First-principles data

Zr3SiO8 in I-42m, F_O defect, site 8i at 0.19 0.19 0.16, in the growth that favours it most; r²SCAN with HSE06 band edges (remark: further charges may be stable); defect formation energy with EF halfway between the VBM and CBM: -0.88 eV
double perovskite Sr2YSbO6, V_Sr defect, in the growth that favours it most; r²SCAN with HSE06 band edges; defect formation energy with EF halfway between the VBM and CBM: 0.71 eV
Ga5P3Se3 in Pmm2, P_Ga defect, site 1a at 0 0 0, in the growth that favours it most; r²SCAN with HSE06 band edges (remark: further charges may be stable); defect formation energy with EF halfway between the VBM and CBM: 2.08 eV
TlLaGeSe4 in Pbca, V_La defect, in the growth that favours it most; r²SCAN+rVV10 with HSE06 band edges (remark: further charges may be stable); defect formation energy with EF halfway between the VBM and CBM: 1.11 eV
SiSe2 in P2_1/c, Si_Se defect, site 4e at 0.16 0.03 0.2, in the growth that favours it most; r²SCAN+rVV10 with HSE06 band edges; defect formation energy with EF halfway between the VBM and CBM: 2.08 eV
AgGaTe2 in I-42d, Te vacancy, in the growth that favours it most; r²SCAN+rVV10 with HSE06 band edges; defect formation energy with EF halfway between the VBM and CBM: 1.95 eV
RbOH·H2O in Cmc2_1, F_O defect, site 4a at 0 0.16 0.49, in the growth that favours it most; r²SCAN with HSE06 band edges; defect formation energy with EF halfway between the VBM and CBM: 0.35 eV
Th2S5 in Pbcn, Br_S defect, site 4c at 0 0.75 0.25, in the growth that favours it most; r²SCAN with HSE06 band edges; defect formation energy with EF halfway between the VBM and CBM: 1.25 eV
Ba2ScSbO6 in Fm-3m, H_i defect, in the growth that favours it most; r²SCAN with HSE06 band edges (remark: further charges may be stable); defect formation energy with EF halfway between the VBM and CBM: 1.45 eV
2H-MoS2 in P63/mmc, Hf on Mo's site, in the growth that favours it most; r²SCAN+rVV10 with HSE06 band edges; defect formation energy with EF halfway between the VBM and CBM: 1.28 eV
alpha-BaZn2As2 in Pnma, As_i defect, in the growth that favours it most; r²SCAN with HSE06 band edges; defect formation energy with EF halfway between the VBM and CBM: 2.35 eV
orthorhombic GeS in Pnma, Ni on Ge's site, in the growth that favours it most; r²SCAN+rVV10 with HSE06 band edges (remark: further charges may be stable); defect formation energy with EF halfway between the VBM and CBM: 1.16 eV